Relaxed structures from a DFT study of C on Si's site near the interface of SiO2 on the polar faces of 4H-SiC

They can include metastable forms and reference structures, such as a clean host or a free molecule. Learned potentials proposed many of the starting structures, and made any amorphous part.

A periodic cell (C92H8O63Si119, charge +1, net moment 1 μB), relaxed in r2SCAN:
282
Lattice="11.0972 0 0 -0.4268 11.089 0 -0.8096 0.6209 25.9901" pbc="T T T"
C 4.056 4.641 0.48
C 4.949 1.639 0.604
C 3.149 7.629 0.572
C 7.966 1.056 0.715
C 1.886 2.391 0.737
C 0.961 5.315 0.694
C 6.15 6.872 0.673
C 8.275 9.037 0.687
C 2.32 10.577 0.736
C 10.852 0.121 0.753
C 10.01 3.066 0.774
C 7.03 3.901 0.762
C 9.18 6.079 0.79
C 0.179 8.301 0.784
C 5.301 9.822 0.763
Si 2.748 5.864 1.143
Si 3.631 2.902 1.2
Si 6.594 2.185 1.331
Si 5.73 5.14 1.272
Si 7.842 7.337 1.336
Si 4.862 8.092 1.298
Si 1.893 8.832 1.313
Si 7.029 10.332 1.251
Si 4.036 11.056 1.337
Si 1.459 0.671 1.364
Si 0.602 3.59 1.36
Si 8.733 4.329 1.377
Si -0.23 6.604 1.423
Si 9.978 9.512 1.364
Si 9.634 1.376 1.48
C 3.621 2.901 3.142
C 2.747 5.849 3.107
C 1.468 0.675 3.248
C 6.594 2.156 3.222
C 0.618 3.617 3.244
C 5.724 5.117 3.179
C 7.871 7.324 3.221
C 4.87 8.076 3.192
C 1.903 8.812 3.211
C 9.998 9.527 3.249
C 7.032 10.318 3.178
C 4.035 11.043 3.224
C 9.601 1.395 3.319
C 8.733 4.364 3.252
C -0.225 6.578 3.275
Si 3.184 1.185 3.845
Si 5.306 3.393 3.83
Si 2.34 4.131 3.805
Si 7.432 5.6 3.846
Si 4.443 6.347 3.81
Si 1.495 7.081 3.839
Si 6.583 8.578 3.822
Si 3.603 9.314 3.85
Si 6.167 0.435 3.851
Si 0.209 1.903 3.91
Si 8.295 2.639 3.881
Si 10.442 4.85 3.882
Si 9.575 7.812 3.881
Si 0.617 10.033 3.869
Si 8.722 10.758 3.89
C 6.168 0.418 5.748
C 5.311 3.382 5.736
C 2.342 4.126 5.725
C 7.439 5.597 5.741
C 4.451 6.345 5.72
C 1.491 7.076 5.74
C 6.586 8.567 5.727
C 3.183 1.174 5.753
C 0.2 1.899 5.789
C 8.295 2.633 5.766
C 10.442 4.851 5.764
C 9.581 7.809 5.766
C 3.605 9.306 5.751
C 0.62 10.031 5.769
C 8.722 10.756 5.775
Si 1.482 0.669 6.403
Si 9.578 1.396 6.387
Si 6.584 2.138 6.378
Si 3.612 2.892 6.386
Si 0.639 3.629 6.381
Si 8.726 4.362 6.373
Si 5.727 5.111 6.361
Si 2.761 5.844 6.38
Si -0.217 6.579 6.372
Si 7.862 7.328 6.363
Si 4.882 8.068 6.37
Si 1.907 8.799 6.389
Si 10.01 9.532 6.4
Si 7.013 10.278 6.396
Si 4.036 11.026 6.391
C 5.723 5.112 8.248
C 7.858 7.333 8.243
C 1.477 0.67 8.297
C 9.574 1.391 8.264
C 6.578 2.126 8.265
C 3.611 2.885 8.29
C 0.642 3.628 8.264
C 8.728 4.358 8.253
C 2.757 5.842 8.283
C -0.215 6.582 8.252
C 4.883 8.065 8.27
C 1.905 8.797 8.284
C 10.009 9.535 8.287
C 7.011 10.279 8.292
C 4.032 11.02 8.292
Si 6.99 3.856 8.849
Si 9.161 6.113 8.839
Si 7.872 0.915 8.929
Si 1.909 2.398 8.938
Si 10.038 3.105 8.864
Si 4.031 4.605 8.93
Si 1.052 5.345 8.922
Si 6.161 6.83 8.902
Si 3.188 7.564 8.929
Si 0.198 8.3 8.915
Si 8.294 9.044 8.916
Si 5.306 9.782 8.937
Si 2.331 10.521 8.93
Si -0.664 11.264 8.922
Si 4.88 1.649 8.953
C 10.048 3.09 10.728
C 6.98 3.845 10.701
C 9.158 6.117 10.689
C 7.874 0.918 10.842
C 1.904 2.404 10.847
C 4.033 4.603 10.841
C 1.048 5.339 10.834
C 6.16 6.827 10.802
C 3.19 7.564 10.838
C 0.191 8.293 10.807
C 8.291 9.042 10.813
C 5.305 9.782 10.847
C 2.325 10.52 10.822
C -0.67 11.271 10.816
C 4.875 1.646 10.886
Si 8.725 4.354 11.126
Si 1.469 0.671 11.439
Si 5.764 5.09 11.414
Si -0.262 6.559 11.421
Si 7.875 7.297 11.415
Si 1.893 8.797 11.449
Si 10.007 9.54 11.423
Si 9.581 1.421 11.481
Si 6.6 2.161 11.477
Si 3.595 2.895 11.532
Si 0.599 3.618 11.481
Si 2.76 5.841 11.479
Si 4.895 8.059 11.496
Si 7.015 10.277 11.471
Si 4.015 10.996 11.515
C 8.738 4.327 12.85
C 1.474 0.665 13.297
C 5.812 5.07 13.293
C -0.287 6.525 13.323
C 7.897 7.262 13.311
C 1.877 8.788 13.326
C 10.01 9.547 13.291
C 6.616 2.168 13.408
C 0.561 3.615 13.433
C 2.781 5.851 13.383
C 4.914 8.049 13.444
C 7.017 10.271 13.362
C 4.014 10.974 13.443
C 9.581 1.44 13.46
C 3.576 2.908 13.503
Si 7.631 5.429 13.83
Si 8.351 2.871 13.914
Si 10.192 4.785 13.882
Si 1.417 7.065 13.931
Si 9.591 7.805 13.882
Si 0.608 10.033 13.921
Si 6.165 0.423 14.008
Si 3.15 1.132 14.026
Si 0.224 1.861 14.028
Si 5.345 3.405 13.999
Si 4.551 6.29 13.958
Si 6.659 8.518 14.008
Si 8.725 10.764 13.974
Si 2.239 4.191 14.075
Si 3.549 9.21 14.09
C 8.714 4.399 15.178
H 1.257 7.137 15.378
O 9.538 7.928 15.512
O 6.068 0.44 15.624
O 5.522 3.617 15.627
O 4.797 6.149 15.584
O 6.993 8.549 15.64
O 0.64 10.185 15.566
O 8.735 10.498 15.605
O 2.925 0.986 15.658
O 0.428 1.642 15.684
O 1.968 4.491 15.682
O 3.313 8.954 15.712
Si 8.493 8.986 16.185
Si 1.492 0.502 16.294
H 8.693 4.44 16.265
Si 5.178 4.9 16.56
H 10.396 1.901 17.029
Si 2.387 5.138 17.121
O 2.468 6.75 17.119
Si 6.216 0.755 17.193
Si 3.089 8.25 17.185
O 7.427 1.807 17.371
O 3.858 4.54 17.419
O 6.246 5.27 17.709
O 4.862 1.442 17.778
O 4.577 8.181 17.82
O 8.784 8.92 17.75
O 10.036 1.651 17.89
O 6.089 10.418 17.915
O 1.126 11.404 17.899
O 2.072 9.06 18.168
O 1.47 4.612 18.341
Si 8.617 2.165 18.41
O 8.651 3.785 18.63
Si 5.583 9.089 18.7
O 8.946 6.512 18.942
Si 1.36 10.239 19.047
Si 8.444 8.055 19.068
Si 4.488 2.202 19.165
O 2.925 2.597 19.248
O 6.829 8.177 19.204
Si 5.814 5.021 19.298
O 5.429 3.462 19.457
Si 8.623 5.065 19.633
Si 1.838 3.712 19.654
H 4.746 5.918 19.729
O -0.118 9.901 19.685
O 8.283 1.315 19.753
O 4.745 9.562 19.979
O 0.476 3.018 20.179
O 7.125 5.238 20.219
O 4.833 1.147 20.332
O 2.371 10.608 20.286
O 9.167 8.706 20.378
Si 3.953 10.742 20.718
O 9.654 4.746 20.83
C -0.978 9.624 20.759
O 2.403 4.635 20.891
Si 8.814 0.933 21.224
O 9.487 10.791 21.218
Si -0.541 3.501 21.353
O 0.97 6.662 21.705
O 9.634 2.241 21.754
O -0.245 9.093 21.836
O 7.456 0.699 22.138
Si 1.602 5.236 22.176
O 4.511 10.636 22.242
O 0.401 4.165 22.527
Si 0.131 7.708 22.614
Si 5.665 11.489 23.018
O 9.916 6.892 23.167
O 2.497 5.54 23.501
O 5.283 1.609 23.729
O 1.102 8.044 23.887
O 8.844 4.498 24.088
O 4.114 3.717 24.185
O 3.913 8.179 24.23
O 2.662 1.593 24.327
O 9.777 2.065 24.335
O 5.073 6.002 24.288
O 6.665 8.27 24.259
O 2.416 10.15 24.327
O 8.713 10.398 24.325
O 6.157 10.684 24.326
O 0.009 11.269 24.32
Si 9.581 5.938 24.427
Si 3.669 5.188 24.572
Si 4.127 2.209 24.68
Si 2.41 8.579 24.689
Si 5.306 7.529 24.787
Si 7.316 9.689 24.821
Si 1.515 11.348 24.877
Si 9.64 11.648 24.875
Si 8.799 3.157 25.033
O 7.443 2.17 25.313
O -0.1 5.75 25.251
O 8.535 6.795 25.341
H 0.991 3.017 25.631
H 6.252 4.508 25.657
H -0.656 8.872 25.678
H 4.459 10.457 25.661

A periodic cell (C92H8O63Si119, charge +2), relaxed in r2SCAN:
282
Lattice="11.0972 0 0 -0.4268 11.089 0 -0.8096 0.6209 25.9901" pbc="T T T"
C 4.055 4.641 0.476
C 4.948 1.639 0.601
C 3.149 7.63 0.567
C 10.853 0.121 0.749
C 7.967 1.057 0.706
C 1.885 2.392 0.733
C 0.958 5.312 0.682
C 6.152 6.872 0.67
C 8.277 9.038 0.684
C 2.32 10.579 0.731
C 10.008 3.065 0.768
C 7.028 3.9 0.758
C 9.183 6.076 0.779
C 0.18 8.302 0.779
C 5.3 9.823 0.758
Si 2.748 5.869 1.139
Si 3.63 2.904 1.196
Si 7.026 10.335 1.245
Si 6.59 2.186 1.327
Si 5.727 5.142 1.268
Si 7.839 7.343 1.333
Si 4.861 8.094 1.294
Si 1.895 8.836 1.31
Si 4.034 11.058 1.333
Si 1.458 0.672 1.36
Si 0.598 3.589 1.358
Si 8.73 4.328 1.373
Si -0.23 6.611 1.422
Si 9.977 9.515 1.361
Si 9.634 1.377 1.477
C 3.621 2.9 3.139
C 2.746 5.849 3.103
C 1.468 0.676 3.245
C 6.595 2.155 3.218
C 0.618 3.618 3.241
C 8.733 4.364 3.248
C 5.724 5.117 3.177
C 7.873 7.323 3.217
C 4.87 8.076 3.189
C 1.904 8.812 3.208
C 9.999 9.527 3.246
C 7.033 10.318 3.173
C 4.035 11.043 3.221
C 9.601 1.395 3.316
C -0.225 6.578 3.271
Si 6.166 0.436 3.85
Si 3.183 1.186 3.843
Si 5.304 3.393 3.828
Si 2.34 4.132 3.803
Si 7.43 5.601 3.844
Si 4.442 6.349 3.808
Si 1.496 7.083 3.838
Si 6.581 8.58 3.82
Si 3.602 9.316 3.848
Si 0.208 1.903 3.908
Si 8.294 2.64 3.879
Si 10.441 4.851 3.88
Si 9.575 7.815 3.88
Si 0.617 10.035 3.868
Si 8.721 10.759 3.888
C 6.168 0.418 5.747
C 5.311 3.381 5.734
C 2.343 4.126 5.724
C 7.439 5.597 5.739
C 4.451 6.345 5.718
C 1.492 7.076 5.738
C 6.586 8.567 5.724
C 3.606 9.306 5.749
C 3.184 1.173 5.752
C 0.2 1.899 5.787
C 8.295 2.633 5.763
C 10.442 4.851 5.762
C 9.582 7.808 5.764
C 0.621 10.031 5.767
C 8.722 10.756 5.773
Si 1.483 0.668 6.403
Si 9.579 1.396 6.387
Si 6.585 2.136 6.378
Si 3.612 2.891 6.385
Si 0.64 3.628 6.381
Si 8.727 4.361 6.372
Si 5.728 5.11 6.359
Si 2.762 5.843 6.38
Si -0.216 6.578 6.371
Si 7.863 7.327 6.362
Si 4.883 8.066 6.369
Si 1.908 8.798 6.389
Si 10.012 9.532 6.4
Si 7.014 10.277 6.395
Si 4.037 11.025 6.39
C 5.722 5.112 8.247
C 7.858 7.333 8.241
C 1.477 0.67 8.296
C 9.574 1.391 8.264
C 6.578 2.125 8.264
C 3.611 2.885 8.289
C 0.642 3.628 8.264
C 8.728 4.358 8.252
C 2.757 5.842 8.282
C -0.214 6.582 8.251
C 4.883 8.065 8.269
C 1.906 8.797 8.283
C 10.009 9.535 8.287
C 7.011 10.279 8.291
C 4.032 11.02 8.291
Si 6.991 3.854 8.849
Si 9.162 6.113 8.839
Si 7.873 0.914 8.931
Si 1.91 2.397 8.94
Si 10.038 3.104 8.866
Si 4.032 4.604 8.931
Si 1.054 5.344 8.924
Si 6.162 6.829 8.902
Si 3.189 7.563 8.93
Si 0.199 8.299 8.916
Si 8.296 9.043 8.917
Si 5.308 9.781 8.938
Si 2.333 10.519 8.931
Si -0.662 11.263 8.924
Si 4.881 1.647 8.955
C 10.049 3.089 10.731
C 6.979 3.845 10.701
C 9.158 6.118 10.689
C 7.875 0.918 10.842
C 1.904 2.405 10.847
C 4.033 4.603 10.84
C 1.049 5.339 10.834
C 6.16 6.828 10.801
C 3.19 7.564 10.838
C 0.191 8.293 10.807
C 8.291 9.042 10.813
C 5.305 9.782 10.846
C 2.325 10.52 10.822
C -0.671 11.271 10.816
C 4.875 1.646 10.887
Si 8.72 4.358 11.128
Si 1.467 0.673 11.444
Si 5.762 5.092 11.417
Si -0.264 6.56 11.426
Si 7.873 7.299 11.418
Si 10.005 9.541 11.427
Si 9.58 1.422 11.488
Si 6.599 2.162 11.481
Si 3.594 2.897 11.538
Si 0.598 3.62 11.488
Si 2.758 5.843 11.484
Si 4.893 8.061 11.501
Si 1.892 8.798 11.454
Si 7.013 10.278 11.476
Si 4.014 10.997 11.52
C 8.743 4.322 12.852
C 1.475 0.664 13.298
C 5.815 5.068 13.293
C -0.286 6.524 13.324
C 7.899 7.259 13.311
C 1.878 8.787 13.327
C 10.011 9.546 13.292
C 6.618 2.167 13.41
C 0.563 3.614 13.433
C 2.783 5.85 13.385
C 4.916 8.048 13.444
C 7.018 10.269 13.363
C 4.015 10.972 13.444
C 9.582 1.438 13.462
C 3.578 2.907 13.505
Si 7.632 5.429 13.835
Si 8.35 2.871 13.921
Si 10.192 4.786 13.889
Si 1.417 7.065 13.938
Si 9.591 7.806 13.888
Si 0.608 10.034 13.928
Si 6.165 0.423 14.016
Si 3.15 1.133 14.033
Si 0.225 1.861 14.036
Si 5.345 3.406 14.006
Si 4.552 6.29 13.965
Si 6.659 8.518 14.014
Si 8.724 10.764 13.982
Si 2.238 4.192 14.084
Si 3.548 9.21 14.098
C 8.712 4.402 15.181
H 1.255 7.138 15.384
O 9.537 7.928 15.516
O 6.066 0.441 15.627
O 5.527 3.62 15.63
O 4.802 6.149 15.585
O 6.995 8.547 15.641
O 0.64 10.187 15.569
O 8.735 10.496 15.608
O 2.925 0.984 15.661
O 0.432 1.644 15.686
O 1.961 4.494 15.685
O 3.312 8.952 15.714
Si 8.492 8.985 16.194
Si 1.493 0.503 16.303
H 8.689 4.444 16.268
Si 5.179 4.901 16.568
H 10.401 1.914 17.046
Si 2.384 5.139 17.128
O 2.467 6.751 17.116
Si 6.219 0.752 17.2
Si 3.09 8.25 17.193
O 7.428 1.807 17.367
O 3.855 4.538 17.416
O 6.246 5.274 17.715
O 4.864 1.431 17.786
O 4.58 8.179 17.819
O 8.784 8.919 17.756
O 10.034 1.645 17.897
O 6.099 10.411 17.91
O 1.126 11.405 17.904
O 2.073 9.062 18.171
O 1.467 4.612 18.345
Si 8.615 2.165 18.412
O 8.652 3.786 18.627
Si 5.585 9.087 18.701
O 8.945 6.512 18.944
Si 8.443 8.053 19.075
Si 1.358 10.238 19.053
Si 4.488 2.199 19.17
O 2.925 2.597 19.244
O 6.828 8.175 19.21
Si 5.815 5.019 19.306
O 5.431 3.459 19.453
Si 8.624 5.064 19.634
Si 1.838 3.708 19.655
H 4.744 5.914 19.737
O -0.121 9.898 19.684
O 8.275 1.316 19.754
O 4.741 9.568 19.973
O 0.478 3.014 20.182
O 7.128 5.235 20.224
O 4.828 1.151 20.344
O 2.366 10.607 20.293
O 9.166 8.706 20.384
Si 3.949 10.742 20.719
O 9.656 4.745 20.83
C -0.98 9.627 20.759
O 2.404 4.632 20.893
Si 8.813 0.933 21.222
O 9.486 10.793 21.216
Si -0.541 3.499 21.352
O 0.972 6.663 21.703
O 9.632 2.241 21.755
O -0.244 9.099 21.838
O 7.457 0.696 22.141
Si 1.6 5.235 22.172
O 4.51 10.629 22.243
O 0.398 4.167 22.53
Si 0.132 7.712 22.606
Si 5.665 11.485 23.013
O 9.916 6.895 23.161
O 2.492 5.54 23.503
O 5.284 1.604 23.73
O 1.1 8.045 23.885
O 8.838 4.5 24.086
O 4.119 3.718 24.184
O 3.916 8.18 24.227
O 2.659 1.598 24.325
O 9.774 2.064 24.332
O 5.075 6.001 24.288
O 6.673 8.264 24.26
O 2.421 10.152 24.325
O 8.716 10.394 24.323
O 6.155 10.68 24.326
O 0.01 11.267 24.316
Si 9.579 5.938 24.411
Si 3.669 5.189 24.563
Si 4.128 2.208 24.671
Si 2.411 8.58 24.679
Si 5.307 7.529 24.779
Si 7.317 9.688 24.813
Si 1.516 11.35 24.868
Si 9.641 11.646 24.866
Si 8.797 3.156 25.025
O 7.44 2.168 25.312
O -0.105 5.76 25.251
O 8.543 6.797 25.342
H 0.99 3.019 25.627
H 6.25 4.507 25.653
H -0.654 8.872 25.674
H 4.459 10.457 25.656

A periodic cell (C92H8O63Si119, charge +4), relaxed in r2SCAN:
282
Lattice="11.0972 0 0 -0.4268 11.089 0 -0.8096 0.6209 25.9901" pbc="T T T"
C 4.043 4.646 0.494
C 3.151 7.646 0.566
C 10.841 0.128 0.722
C 7.954 1.068 0.677
C 4.899 1.656 0.657
C 1.87 2.405 0.743
C 9.999 3.064 0.739
C 7.011 3.901 0.749
C 0.951 5.31 0.666
C 9.193 6.07 0.741
C 6.15 6.876 0.669
C 8.268 9.044 0.666
C 2.301 10.584 0.737
C 0.179 8.308 0.77
C 5.289 9.838 0.752
Si 2.748 5.89 1.149
Si 3.601 2.924 1.239
Si 7.011 10.346 1.235
Si 6.563 2.194 1.329
Si 5.718 5.152 1.278
Si 7.83 7.364 1.329
Si 4.859 8.111 1.299
Si 1.887 8.85 1.316
Si 1.438 0.682 1.36
Si 0.576 3.592 1.36
Si 8.718 4.325 1.355
Si -0.236 6.635 1.426
Si 9.965 9.53 1.35
Si 4.009 11.064 1.35
Si 9.62 1.383 1.463
C 2.739 5.858 3.102
C 1.459 0.683 3.242
C 6.59 2.158 3.213
C 3.608 2.912 3.159
C 0.607 3.626 3.237
C 8.728 4.37 3.23
C 5.72 5.121 3.177
C 7.875 7.326 3.206
C 4.868 8.082 3.187
C 1.899 8.818 3.208
C 9.996 9.534 3.234
C 7.03 10.324 3.161
C 4.026 11.044 3.229
C 9.595 1.401 3.302
C -0.229 6.583 3.263
Si 6.159 0.439 3.848
Si 3.173 1.191 3.848
Si 5.297 3.399 3.832
Si 2.328 4.142 3.81
Si 7.427 5.605 3.839
Si 4.439 6.356 3.809
Si 1.493 7.093 3.84
Si 6.578 8.588 3.815
Si 0.2 1.91 3.905
Si 8.289 2.645 3.871
Si 10.432 4.857 3.875
Si 9.571 7.827 3.877
Si 3.597 9.321 3.854
Si 0.612 10.043 3.866
Si 8.717 10.767 3.88
C 6.168 0.421 5.742
C 5.31 3.385 5.732
C 2.338 4.133 5.724
C 7.439 5.601 5.731
C 4.45 6.348 5.714
C 1.49 7.08 5.735
C 6.588 8.57 5.716
C 3.605 9.308 5.748
C 3.181 1.177 5.751
C 0.198 1.905 5.782
C 8.294 2.639 5.755
C 10.439 4.857 5.756
C 9.583 7.814 5.756
C 0.621 10.036 5.762
C 8.723 10.762 5.764
Si 1.481 0.673 6.398
Si 9.579 1.402 6.379
Si 6.586 2.139 6.371
Si 3.61 2.895 6.381
Si 0.636 3.634 6.377
Si 8.726 4.365 6.364
Si 5.728 5.113 6.352
Si 2.761 5.847 6.377
Si -0.216 6.583 6.365
Si 7.864 7.331 6.353
Si 4.884 8.069 6.363
Si 1.908 8.803 6.384
Si 10.013 9.538 6.392
Si 7.016 10.281 6.386
Si 4.036 11.028 6.385
C 8.732 4.36 8.246
C 5.727 5.113 8.239
C -0.209 6.584 8.245
C 7.865 7.334 8.231
C 1.481 0.672 8.291
C 9.579 1.394 8.259
C 6.583 2.126 8.257
C 3.614 2.887 8.284
C 0.646 3.63 8.263
C 2.762 5.844 8.278
C 4.89 8.065 8.26
C 1.911 8.799 8.277
C 10.014 9.538 8.279
C 7.016 10.28 8.281
C 4.037 11.022 8.285
Si 6.995 3.855 8.838
Si 9.169 6.116 8.828
Si 7.879 0.913 8.92
Si 4.887 1.648 8.945
Si 1.916 2.397 8.935
Si 10.042 3.108 8.859
Si 4.038 4.605 8.924
Si 1.061 5.346 8.92
Si 6.17 6.829 8.889
Si 3.196 7.564 8.921
Si 0.207 8.3 8.907
Si 8.303 9.044 8.905
Si 5.314 9.781 8.925
Si 2.338 10.521 8.923
Si -0.656 11.265 8.916
C 10.061 3.088 10.732
C 6.988 3.843 10.691
C 9.169 6.12 10.68
C 7.885 0.917 10.831
C 1.913 2.405 10.843
C 4.042 4.603 10.833
C 1.06 5.338 10.832
C 6.173 6.825 10.785
C 3.201 7.562 10.829
C 0.202 8.291 10.799
C 8.301 9.041 10.8
C 5.314 9.78 10.831
C 2.333 10.52 10.813
C -0.662 11.273 10.808
C 4.884 1.646 10.876
Si 8.719 4.37 11.115
Si 1.474 0.675 11.44
Si 5.769 5.095 11.405
Si -0.254 6.561 11.423
Si 7.881 7.303 11.405
Si 1.901 8.797 11.445
Si 10.013 9.542 11.416
Si 9.587 1.424 11.484
Si 6.608 2.162 11.472
Si 3.603 2.899 11.533
Si 0.608 3.622 11.493
Si 2.768 5.843 11.483
Si 4.907 8.059 11.483
Si 7.021 10.279 11.46
Si 4.023 10.998 11.506
C 8.776 4.305 12.84
C 1.49 0.66 13.294
C 5.839 5.059 13.277
C -0.266 6.52 13.323
C 7.921 7.25 13.298
C 1.9 8.779 13.318
C 10.029 9.542 13.279
C 7.036 10.264 13.343
C 9.599 1.436 13.448
C 6.636 2.158 13.398
C 0.583 3.607 13.438
C 2.803 5.844 13.385
C 4.944 8.035 13.415
C 4.032 10.965 13.423
C 3.596 2.902 13.498
Si 7.645 5.428 13.828
Si 8.362 2.867 13.92
Si 10.209 4.785 13.892
Si 1.436 7.063 13.944
Si 9.609 7.805 13.882
Si 0.627 10.026 13.917
Si 6.179 0.414 14.004
Si 3.168 1.129 14.023
Si 0.234 1.857 14.047
Si 5.364 3.398 13.997
Si 4.573 6.283 13.959
Si 6.677 8.518 13.998
Si 8.739 10.768 13.96
Si 2.255 4.188 14.093
Si 3.582 9.201 14.066
C 8.717 4.407 15.165
H 1.282 7.139 15.392
O 9.553 7.941 15.508
O 6.067 0.399 15.611
O 5.563 3.607 15.613
O 4.837 6.134 15.575
O 7.015 8.559 15.623
O 0.671 10.166 15.559
O 8.755 10.52 15.585
O 2.944 0.98 15.65
O 0.428 1.619 15.698
O 1.977 4.483 15.693
O 3.408 8.907 15.675
Si 8.51 9.013 16.162
Si 1.512 0.491 16.275
H 8.688 4.449 16.251
Si 5.212 4.879 16.56
Si 2.425 5.109 17.139
O 2.558 6.722 17.114
Si 3.245 8.19 17.14
Si 6.257 0.757 17.172
H 10.395 1.727 17.216
O 7.475 1.81 17.264
O 3.891 4.493 17.4
O 6.277 5.256 17.702
O 8.805 8.978 17.729
O 4.912 1.449 17.761
O 4.723 8.147 17.792
O 6.146 10.431 17.916
O 1.147 11.373 17.882
O 9.983 1.48 18.053
O 2.257 9.058 18.094
Si 8.576 2.168 18.407
O 1.512 4.606 18.37
O 8.751 3.796 18.479
O 8.934 6.49 18.706
Si 5.65 9.108 18.711
Si 1.539 10.205 18.945
Si 8.465 8.005 18.951
Si 4.512 2.198 19.147
O 2.932 2.541 19.194
Si 5.872 5.009 19.302
O 6.911 8.233 19.276
O 5.421 3.473 19.468
Si 8.703 5.063 19.483
O 0.037 9.617 19.5
Si 1.858 3.645 19.653
O 7.997 1.562 19.782
H 4.847 5.946 19.758
O 4.759 9.554 19.962
O 0.485 2.976 20.187
O 7.237 5.195 20.154
O 4.835 1.137 20.31
O 9.414 8.461 20.284
O 2.388 10.582 20.264
C -0.548 9.013 20.463
O 9.824 4.901 20.628
Si 3.976 10.739 20.707
O 2.469 4.509 20.919
Si 8.504 1.221 21.294
Si -0.562 3.586 21.279
O 8.922 10.971 21.401
O 0.011 8.905 21.622
O 9.413 2.535 21.708
O 1.096 6.584 21.691
O 7.144 1.155 22.227
Si 1.662 5.131 22.175
O 4.455 10.639 22.246
O 0.373 4.174 22.505
Si 0.266 7.578 22.627
O 9.986 6.872 23.136
Si 5.541 11.537 23.068
O 2.481 5.472 23.537
O 1.16 8.05 23.879
O 5.11 1.465 23.951
O 8.844 4.503 24.07
O 4.159 3.713 24.231
O 3.945 8.226 24.226
O 9.745 2.04 24.283
O 5.055 6.01 24.291
O 6.699 8.224 24.269
O 2.422 10.197 24.332
O 8.723 10.351 24.322
O 6.168 10.64 24.254
O -0.011 11.217 24.299
O 2.522 1.682 24.392
Si 9.595 5.923 24.388
Si 3.673 5.177 24.59
Si 2.451 8.626 24.689
Si 4.005 2.23 24.769
Si 5.313 7.532 24.777
Si 7.316 9.672 24.782
Si 9.622 11.626 24.825
Si 1.476 11.365 24.876
Si 8.789 3.141 24.989
O 7.42 2.165 25.295
O -0.097 5.793 25.252
O 8.582 6.807 25.328
H 0.988 3.04 25.638
H 6.228 4.501 25.644
H 4.448 10.482 25.649
H -0.655 8.88 25.664
